Computed values

| crystal | system | functional | remark | result |
|---|---|---|---|---|
| Ru(0001), with a quarter layer of O in hcp hollows (2×2) | Cl atom (in Cl4Si2; bonded to Si; one of 2 alike) of reacted Si2Cl6 (split into Cl4Si2 (on O and Ru) and 2 × Cl (on Ru)), coverage 0.99 per nm² | PBEsol ΔSCF on r2SCAN+rVV10 geometries | its lab check passed, but had no case like this; other products may be lower | E_B(Cl 2p3/2) (E_F = 0, calibrated to one experimental line) 198.76 eV |
| clean (110) surface of RuAl | Cl atom (bonded to Si, and to Ru of the surface; one of 2 alike) of intact adsorbed SiCl4, at a coverage of 1.00/nm² | r2SCAN ΔSCF on r2SCAN+rVV10 geometries | its lab check passed, but had no case like this; at best metastable, as a reacted form is lower | E_B(Cl 2p3/2) (E_F = 0, calibrated to one experimental line) 200.73 eV |
| clean C54-TiSi₂(001) slab | Cl atom (in Cl4Ta; bonded to Ta, and to Ti of the surface; Cl-Ta 2.53 Å, Cl-surface Ti 2.90 Å) of reacted TaCl5 (split into Cl4Ta (on Si and Ti) and Cl (on Ti)), at a coverage of 0.64/nm² | PBEsol ΔSCF on r2SCAN+rVV10 geometries | its lab check passed, but had no case like this; the thin slab distorts; the surface is metastable, as it has a lower form; other products may be lower | E_B(Cl 2p3/2) (E_F = 0, calibrated to one experimental line) 198.88 eV |
| clean monoclinic HfO₂(001) slab | Cl atom (in Cl3Ti; bonded to Ti) of reacted TiCl4 (split into Cl3Ti (on Hf and O) and Cl (on Hf)), at a coverage of 0.95/nm² | HSE06 ΔSCF on r2SCAN+rVV10 geometries | its lab check passed, but had no case like this; the surface is metastable, as it has a lower form; other products may be lower | BE(Cl 2p3/2) relative to E_vac of the surface prior to adsorption (single-line experimental calibration) 204.45 eV |